Calculated properties

| Crystal | Space group | Case | Functional | Remark | Result |
|---|---|---|---|---|---|
| diamond cubic silicon | Fd-3m | defect pair of a substitutional zinc atom and the nickel interstitial, in its lowest form at each charge | HSE | the spin is unsure | relaxation volume ΔV_rel of the 0 charge state 6.0 Å^3; formation energy sensitivity to equibiaxial tensile strain in the (001) plane for the defect with charge 0, ∂E_form/∂ε -46 meV/%; strain sensitivity of the defect formation energy under [110] uniaxial tensile stress, signed minimum over orientations (q = 0) -52 meV/%; maximum ∂E_form/∂ε over orientations, uniaxial tension along [110] with lateral relaxation, charge state 0 9 meV/% |
| InGaZnO4 (amorphous, low density, 5.24 g/cm³) | - | In atom (neighbours O at 2.08, 2.11, 2.14, 2.20 and 2.32 Å; nearest metal Zn at 2.76 Å; 3.59 Å from the defect) at an O vacancy with one H 3.9 Å away (charge 0; as H on metal; the missing O was bonded to 1 In, 2 Ga and 1 Zn; the metals nearest to the vacant site are In at 2.0 Å, Zn at 2.3 Å, Zn at 2.4 Å, In at 2.6 Å and Zn at 3.5 Å) | HSE06 on r2SCAN geometries | not checked against measurements; a learned potential made the glass; it may ionize in a larger cell; this method's Ga and In couplings were 30 to 70% too small in two measured radicals; the isotropic part lacks core polarization; this form is never the stable one in HSE06 | ¹¹⁵In Fermi contact hyperfine coupling 286 MHz; ¹¹⁵In A-tensor principal value (smallest by absolute value) 285 MHz; principal value of A(¹¹⁵In) with the second-largest magnitude 285 MHz; largest-magnitude eigenvalue of the In-115 hyperfine matrix 289 MHz |
| non-crystalline In-Ga oxide of metal composition In:Ga = 3:1 | - | Ga atom (bonded to 5 O; 2.45 Å from the defect) at an O vacancy holding one H (charge +1; as H on metal; the missing O was bonded to 3 In and 1 Ga; nearest metals In at 2.1 Å, In at 2.1 Å, Ga at 2.4 Å, In at 2.6 Å and In at 3.6 Å) | r²SCAN | not checked against measurements; a learned potential made the glass; without the cell's charged background, about 0.2 eV higher per unit of positive charge; with the core hole its sign may differ | initial-state Ga 1s core-level binding energy shift relative to the Ga average in the defect-free film 0.40 eV; Ga 1s binding energy shift in the initial-state approximation, relative to the same atom without the defect 0.27 eV |
| substitutional indium on an tantalum site in a-Ta75Si25 | - | mean over sites | RPBE on r2SCAN geometries | not checked against measurements; a learned potential made the glass | ΔE_sub, reference: bulk In, bulk Ta 1.45 eV |
| reaction Ir(EtCp)(cod)* + O* → Ir(cyclo[C(CH2CH2)CHCHCHCH])(cod)* + OH* on Ir(100) | - | cod: 1,5-cyclooctadiene | harmonic transition-state theory on RPBE//rev-vdW-DF2 | an adsorbate's ring lies on the surface, and has nearly left its metal; a lower path, on which other bonds change too, may exist | 300 °C reverse rate constant per site at unit coverages, log10(k/s⁻¹) -13.9 |
| α-cristobalite SiO2(101) slab with 4.9 single Si–OH groups per square nanometer of surface | - | reaction Mg-O-H* + TiCl4 → Mg-O-TiCl3* + HCl (next cycle's ligand exchange; following O-H* + MgCp2 → O-Mg(C5H5)* + CpH and then O-Mg(C5H5)* + H2O → O-Mg(OH)* + CpH; the grafted Mg is bonded to two O and one OH of the surface), 1.63 nm² cell | RPBE//r2SCAN+rVV10 | r2SCAN+rVV10 missed its lab check on barriers; other bonds change too; the reference surface relaxed to a lower form; the starting fragment isn't quite the equation's | E(TS) − E(adsorbed reactants) 0.47 eV; overall barrier E_b (biggest climb from any state to a downstream state, up to and including desorption) 0.47 eV |
| non-crystalline GeO2 | - | one He atom, at one cell's bottleneck, in a ring of 6 Ge and 6 O atoms, centred 2.1 Å from the nearest atom of the undisturbed glass, closest contact He to O 2.43 Å | r2SCAN on r2SCAN+rVV10 geometries | not checked against measurements; a learned potential made the glass | permeation barrier (highest point on the lowest-barrier path through the glass, relative to the free gas) 0.22 eV; activation energy for diffusion, from the most stable site to the top of the easiest path through the glass 0.22 eV |
| non-crystalline In-Ga oxide of metal composition In:Ga = 1:1 | - | In atom (bonded to 5 O; to 6 O without the defect; 3.68 Å from the defect) at interstitial H (charge -1; as a hydroxyl; nearest metals In at 2.4 Å, Ga at 2.4 Å, Ga at 2.5 Å, Ga at 2.8 Å and Ga at 3.1 Å) | LAK on r2SCAN geometries | such values missed their lab check, which had only other elements; a learned potential made the glass; it may ionize in a larger cell; metals trap two of the electrons, and in HSE06 such forms are almost never as stable as charge +1 | QCC C_Q for In-115 -246 MHz |
| N on O's site near the interface of SiO2 on Si3N4 | - | 0.3 Å into the amorphous SiO2 from interface 2, at a site bonded to 2 Si | HISS | one site in one model; shallow levels aren't counted | stable charge state q at E_F = E_V (amorphous Si3N4) 0.00 e; equilibrium charge state at E_F = E_C in a-Si3N4 -1 e |
| non-crystalline In-Ga oxide of metal composition In:Ga = 1:5 | - | O atom (bonded to 1 In and 2 Ga; 2.44 Å from the defect) at interstitial H (charge -1; as H on metal; nearest metals Ga at 1.7 Å, Ga at 1.8 Å, Ga at 2.7 Å, Ga at 3.2 Å and Ga at 3.2 Å) | r²SCAN | such values missed their lab check; a learned potential made the glass; usually not the lowest form at this charge | oxygen-17 quadrupolar coupling C_Q 5.61 MHz; η_Q 0.32 |
| rhombohedral LaAlO3 | R-3c | interstitial W | HSE | a lower state may be missing; spin-orbit coupling matters here, and is left out; less sure for a partly filled d or f shell; r2SCAN misplaces the host's 4f levels; the host's gap may be too narrow; this method missed its lab check | (2+/+) defect level above the top of the valence band 3.61 eV; (2+/+) defect level below the bottom of the conduction band 1.87 eV; (+/0) defect level above the top of the valence band 4.24 eV; (+/0) defect level below the bottom of the conduction band 1.24 eV; (0/-) defect level above the top of the valence band 4.69 eV; (0/-) defect level below the bottom of the conduction band 0.79 eV |
| hydroxylated m-HfO2(-111) with terminal and bridging OH coverages of 2.3 and 2.3 nm⁻² | - | surface O atom (bonded to 3 Hf, and to Zr of the adsorbate; 1.2 Å below the adsorbate-free surface's top heavy atom) beside the adsorbed product of the step O-Zr(C5H5)(NMe2)2* + H2O → O-Zr(C5H5)(NMe2)(OH)* + HNMe2 (earlier: ZrCp(NMe2)3 binds at O-H and loses NMe2 as HNMe2), coverage 0.76 per nm² | r2SCAN ΔSCF on r2SCAN+rVV10 geometries | its lab check passed, but had no case like this; the product may have lower forms | O 1s core-level binding energy (CLBE, from the surface's pre-adsorption vacuum level, aligned to one measured peak) 535.13 eV; ΔE_B(O 1s) relative to the substrate line -0.07 eV; O 1s XPS shift due to initial-state effects, measured from the substrate's own peak -0.07 eV; final-state (screening) contribution to the O 1s binding energy shift from the substrate line 0.00 eV |